First-principles data

formula	symmetry	case	method	remark	result
dehydrogenation of Hacac* to acac* and H* over Ru(10-15)	-	Hacac: acetylacetone (enol), acac: acetylacetonate	harmonic transition-state theory on RPBE//rev-vdW-DF2	-	log₁₀ of the forward rate constant kf (s⁻¹) at 200 °C 7.2; log₁₀ of the forward rate constant kf (s⁻¹) at 300 °C 8.2; log₁₀ of the forward rate constant kf (s⁻¹) at 400 °C 9.0; log10 of the backward rate constant in site⁻¹ s⁻¹ at 300 °C and unit coverages 1.1; log10 γ at 300 °C, γ = reaction probability per gas-surface collision -3.7
amorphous SiO2 slab bearing 4.1 OH per square nanometer of surface	-	band of the antisymmetric deformation of CH3 bonded to Si (4 modes per cell) at the reacting site after the step O-H* + SiMe3(NMe2) → O-SiMe2(NMe2)* + CH4, 1.5 nm² per periodic cell	rev-vdW-DF2	such values missed their lab check in r2SCAN+rVV10; one small patch, and a learned potential made the glass; the product may have lower forms	harmonic freq. (intensity-weighted avg.) 1402 cm-1
InGaZnO4 (amorphous, quench rate = 270 K/ps)	-	O atom (bonded to 4 In; 3.25 Å from the defect) at an O vacancy holding two H (charge +2; as one H on metal and a hydroxyl; the missing O was bonded to 2 In and 2 Zn; nearest metals Zn at 1.7 Å, Zn at 1.9 Å, In at 2.9 Å, In at 3.4 Å and Ga at 3.5 Å)	HSE06 on r²SCAN geometries	such values missed their lab check; a learned potential made the glass; includes a lasting rearrangement of the glass	¹⁷O quadrupolar coupling constant C_Q -3.93 MHz
baddeleyite-type hafnium oxide	-	Fe_Hf center, charge -1, spin 5/2, about C1 symmetry, nucleus: Hf with 7 O at 2.02 to 2.26 Å, 3.81 Å from the atom with the most spin	DFT-HSE06	-	Voronoi atomic spin population ρ 0.008 electrons; spin-up minus spin-down s occupation in the atom's PAW sphere 0.001 electrons; net p-electron spin within the atom's projector augmented-wave sphere 0.001 electrons; d-projected spin magnetization within the atom's PAW sphere 0.007 electrons
SiH2Cl adsorbed on Mo(110)	-	-	rev-vdW-DF2	some starts fell apart, so it may be short-lived	shortest Si-Mo distance (adsorbate Si, surface Mo) 2.50 angstrom; shortest H-Mo distance (adsorbate H, surface Mo) 1.86 angstrom; adsorbate Si–H bond length 1.74 angstrom; adsorbate Si–Cl bond length 2.07 angstrom
diamond-cubic germanium	-	Si_Ge center, chemical potentials referenced to the elemental phases	rev-vdW-DF2 with HSE06 band edges	an unsure finite-size correction; not checked against measurements	formation energy with the Fermi level at midgap 0.02 eV; q minimizing the formation energy E_f(q) at EF = Eg/2 above the VBM 0.00 e
dimerized Si(100)-(2×1) surface saturated with one H atom per dimer atom	-	reaction BCl3 → BCl2* + Cl* (opening one of the surface's Si-Si bonds), 1.18 nm² slab cell, gas phase at 10 Pa	transition-state theory on optB88-vdW//r²SCAN+rVV10	r2SCAN+rVV10 missed its lab check on sticking probabilities; with estimated vibrations	log₁₀ of the net reaction rate per surface site (s⁻¹) at 150 °C, side reactions ignored -17.4; log₁₀ of the net reaction rate per surface site (s⁻¹) at 250 °C, side reactions ignored -14.0; log₁₀ of the net reaction rate per surface site (s⁻¹) at 350 °C, side reactions ignored -11.7; log₁₀ of the net reaction rate per surface site (s⁻¹) at 450 °C, side reactions ignored -10.8
bare CoSi2(111), ending in a Si-Co-Si trilayer	-	surface Si atom (bonded to 3 Co and 3 Si, and to F of the adsorbate; level with the adsorbate-free surface's top heavy atom) beside reacted SiF4 (split into F3Si (on Co) and F (on Si)), coverage 0.91 per nm²	PBEsol ΔSCF on r²SCAN+rVV10 geometries	its lab check passed, but had no case like this; other products may be lower	Si 2p3/2 BE (vs. EF, one-point calibration to experiment) 99.93 eV; Si 2p3/2 chemical shift referenced to the substrate's own Si 2p3/2 line 0.35 eV
the reaction Ni(Me-amd)* → Ni* + Me-amd* on Al/Ni-terminated NiAl(110) precovered with 12.8 Al per nm²	-	0.94 nm² cell, Me-amd: N,N'-dimethylacetamidinate	optB88-vdW//rev-vdW-DF2	the same calculation in rev-vdW-DF2 missed its lab check on clean surfaces' barriers; the surface itself rearranges	ETS − EIS, with the adsorbed reactant as initial state 0.26 eV; reverse barrier height, Eb,rev, from products at infinite separation on the surface 0.61 eV; transition-state energy relative to that on the clean surface, both referenced to the gas phase -1.85 eV
gaseous AsHMe	-	name: hydrido(methyl)arsenic	binary-encounter-Bethe (BEB) theory on Hartree-Fock orbitals with an ωB97M-V threshold	not checked against measurements	peak electron-impact TICS 7.59 Å²; electron energy at the ionization cross section maximum 61 eV
a single Mo adatom at a close-packed step of Ta(110)	-	-	transition-state theory on PBEsol	the same calculation in r2SCAN+rVV10 missed its lab check on barriers; the prefactor is assumed, and may be tenfold off	per-path rate constant for interlayer exchange down the step at 25 °C 2.3e+06 s⁻¹; per-path rate constant for interlayer exchange down the step at 100 °C 3.6e+07 s⁻¹; per-path rate constant for interlayer exchange down the step at 250 °C 8.6e+08 s⁻¹; per-path rate constant for interlayer exchange down the step at 400 °C 5e+09 s⁻¹
zinc-blende InP	F-43m	Cl on P's site, charge +2, atom: P with 4 In at 2.51 to 2.59 Å, 4.2 Å from the defect	HSE06 ΔSCF on r²SCAN geometries	such values missed their lab check, which had only other elements; one k-point can split like atoms by about 0.3 eV	change in phosphorus 2p binding energy from its perfect-crystal value 0.58 eV
substitutional Pt at the Al site 4.2 Å below the Al/Ru-terminated RuAl(110) surface	-	-	rev-vdW-DF2	-	height of Pt relative to the top atomic plane of the clean surface -4.20 angstrom; Pt displacement from the ideal lattice site 0.01 angstrom; nearest-neighbor Pt–Ru distance 2.61 angstrom; nearest-neighbor Pt–Al distance 2.97 angstrom; net charge on platinum (Bader partitioning) -0.61 e; maximum host-atom displacement Δr_max 0.09 angstrom
nitrogen substituting for oxygen in amorphous indium gallium zinc oxide (In:Ga:Zn = 2:3:1)	-	O site originally coordinated by Ga (1.83 Å) and two In (2.01, 2.33 Å), EF at the CBM, referenced to ½N2 and ½O2	DFT-HSE06	a learned potential made the glass; not checked against measurements, and a related check on crystals missed; one site in one model	formation energy at charge +1 5.78 eV; formation energy at charge -1 3.49 eV
ion-pair production in the gas phase (e + HfCl4(CO) → HfCl3(CO)⁺ + Cl⁻ + e)	-	-	B2GP-PLYP-D3(BJ)//ωB97X-D3(BJ)	not checked against measurements	0 K thermochemical limit for the reaction 8.29 eV
gas-phase ion-pair formation e⁻ + AgCl(PMe3) → Ag(PMe3)⁺ + Cl⁻ + e⁻	-	-	r²SCAN-D4//ωB97X-D3(BJ)	not checked against measurements	0 K thermochemical limit for the reaction 6.23 eV
the reaction SiI2CH3* → SiICH3* + I* on Cu(111)	-	-	optB88-vdW//rev-vdW-DF2	not checked against measurements	energy of reaction with all species adsorbed separately 0.64 eV
amorphous Si3N4 with 4.3 NH2 and 4.3 NH per nm²	-	reaction [C5H7O2]* + Mo(MeCp)(CO)2(NO) → [C5H7O2]Mo(MeCp)(CO)(NO)* + CO (Mo(MeCp)(CO)2(NO) = dicarbonyl(methylcyclopentadienyl)(nitrosyl)molybdenum) at a full inhibitor layer of acetylacetone (enol) (bound by Hacac + NH2* → C5H7O2* + NH3; 3.4 per nm²), 1.16 nm² cell, gas at 10 Pa	transition-state theory on HSE06-D3(BJ)//r²SCAN+rVV10	not checked against measurements; from a constrained structure, not a true saddle; its edge-sharing tetrahedra may be unusually reactive; one patch of a glass that a learned potential made; the slab has a lower form; with estimated vibrations	activation energy of the reaction from the adsorbed state, from the local Arrhenius slope at 250 °C 1.79 eV; log10 of the forward rate constant from the adsorbed state (s⁻¹) at 250 °C -4.9; log10 of the reverse rate constant in s⁻¹ at 250 °C 6.1; log10 of the reactive sticking coefficient at 250 °C -17.6
AlMe3 adsorbed on hydroxylated anatase TiO2(001), with 4.7 terminal OH per nm²	-	coverage 0.78 per nm², intact	RPBE-D3//r²SCAN+rVV10	not checked against measurements; the real surface's reconstruction is left out; at best metastable, as a reacted form is lower in r2SCAN+rVV10	E_ads (vs. ½ Al2Me6) -0.76 eV
clean W(110) surface	-	reaction Hf(NMe2)4 → C8H23HfN4* + H* (by C-H scission; Hf(NMe2)4 = tetrakis(dimethylamido)hafnium) at a full inhibitor layer of butanoic acid (bound by nPrCOOH → C4H7O* + O* + ½ H2; 4.0 per nm²), 1.48 nm² slab cell, gas phase at 10 Pa	transition-state theory on rev-vdW-DF2//r²SCAN+rVV10	not checked against measurements; an unconfirmed saddle; with estimated vibrations	activation energy of the reaction from the adsorbed state, from the local Arrhenius slope at 250 °C 0.68 eV; log10 of the forward rate constant from the adsorbed state (s⁻¹) at 250 °C 2.0; log10 of the reactive sticking coefficient at 250 °C -10.7
amorphous In-Ga-Zn oxide (In:Ga:Zn = 5:1:6)	-	O atom (of a hydroxyl; neighbours Zn at 1.90 Å (which has 4 O), In at 2.34 Å (4 O); H at 0.971 Å; 0.97 Å from the defect) at interstitial H (charge -1; as a hydroxyl; nearest metals Zn at 2.3 Å, Zn at 2.4 Å, In at 2.7 Å, In at 2.7 Å and In at 3.1 Å)	HSE06 on r²SCAN geometries	such values missed their lab check; a learned potential made the glass; metals trap two of the electrons, and in HSE06 such forms are almost never as stable as charge +1; includes a lasting rearrangement of the glass; the sign means little, as η is near 1	¹⁷O quadrupolar coupling constant C_Q -6.35 MHz; asymmetry parameter η of the electric field gradient tensor 0.99
amorphous Al2O3 surface bearing 7.2 OH groups per nm²	-	reaction O-H* + Hf(OtBu)4 → O-Hf(OtBu)3* + tBuOH (Hf(OtBu)4 = tetrakis(tert-butoxo)hafnium), in-plane cell area 2.22 nm²	optB88-vdW//r²SCAN+rVV10	r2SCAN+rVV10 missed its lab check on barriers; an approximate top, which may be no true saddle; includes a surface proton's move; one patch of a glass that a learned potential made; other bonds change too; the slab has a lower form	surface reaction barrier starting from the adsorbed state 0.22 eV
amorphous In-Ga-Zn oxide (In:Ga:Zn = 10:1:1)	-	O atom (neighbours In at 2.08 Å (which has 3 O), In at 2.16 Å (5 O), In at 2.18 Å (5 O), In at 2.60 Å (6 O); 2.26 Å from the defect) at an O vacancy (charge +1; the missing O was bonded to 3 In; nearest metals In at 1.7 Å, In at 2.1 Å, In at 2.7 Å, In at 3.0 Å and In at 3.5 Å)	DFT-r2SCAN	not checked against measurements; a learned potential made the glass; the structure isn't a minimum in HSE06; this form is never the stable one in HSE06	contact hyperfine parameter for O-17 -35.7 MHz; smallest-magnitude principal component of the oxygen-17 hyperfine interaction -20.0 MHz; principal ¹⁷O HFCC (middle in magnitude) -20.5 MHz; largest-magnitude principal value of the ¹⁷O hyperfine tensor -66.5 MHz
dissociation step Zn(C5H7O2)* → Zn* + C5H7O2* (C5H7O2 = acetylacetonate) on Ni(111)	-	acac: acetylacetonate	rev-vdW-DF2	this method puts whole depositions too far uphill	energy of reaction with all species adsorbed separately 0.05 eV